* Mg2GeSiN4 (space group I-4): DD-r2SCANH calculated band gap 5.68 eV